DFT results

orthorhombic Mg3CdV2F12 (magnesium cadmium vanadium fluoride) (Cmm2) by r²SCAN+U -> G 38 GPa, Young's modulus 101 GPa
monoclinic Ba3CaMgSi2N6 (Cc), gap: HSE06, wavelength: 589, thickness: 500 by r²SCAN with independent particles and HSE06's gap, where absorption reaches 1 per μm (remark: by direct transitions alone, 0.47 eV above the indirect gap) -> photon energy at which the absorption coefficient reaches 1 μm⁻¹ 3.33 eV
orthorhombic SrLaYScO5Cl (Pcca) by DFT-HSE06 -> theoretical bandgap 5.6 eV
monoclinic TiNb15Co16Ge12Si4 (Pm) by DFT-r2SCAN -> density ρ 8.49 g/cm³, energy relative to competing phases 65 meV atom⁻¹, cohesive energy of the solid 5.54 eV per atom, D(E_F) 0.26 per eV per atom
cubic Hf4BN3 (Pm-3m) by DFT-r2SCAN -> enthalpy of formation -1.7 eV per atom
BaSn2P2 (R-3m) by r²SCAN+rVV10 -> volume per atom 27 A^3/atom
MgZn2N2 (P-3m1) by DFT-HSE06 -> net magnetic moment μ 0.0 μ_B/atom
rhombohedral Hf3Au2N2 (hafnium gold nitride) (R-3m) by DFT-r2SCAN -> G 73 GPa, Young's modulus 194 GPa
trigonal KCu2Sb (potassium copper antimonide) (P-3m1), (0001) slab by r²SCAN+rVV10 -> work function φ 2.6 eV
rhombohedral CaLaBiHfO6 (R3) by derived from HSE06, and from the study of self-trapping (r²SCAN, with the carrier's self-interaction removed), with any spin-orbit correction -> theoretical separation of the self-trapped hole level from the CBM (any SOC correction included in the gap) 2.08 eV
orthorhombic intermetallic Mn5FeCo6 (Cmmm) by DFT-r2SCAN -> net magnetic moment μ 2.1 μ_B/atom
tetragonal intermetallic NiPd4 (I4/m), (1 1 0) slab by DFT-r2SCAN -> work function φ 4.6 eV
tetragonal Sc15As8 (scandium arsenide) (P-4m2) by DFT-r2SCAN -> G 63 GPa, Young's modulus 153 GPa
cubic Be3ZnPo4 (P-43m) by DD-r²SCANH with spin-orbit coupling -> theoretical bandgap 1.2 eV
hexagonal ZnBe3Te4 (zinc beryllium telluride) (P6_3mc) by DD-r²SCANH with spin-orbit coupling -> theoretical bandgap 2.5 eV
In4Se3S (P63mc) by r²SCAN+rVV10 -> enthalpy of formation -0.7 eV per atom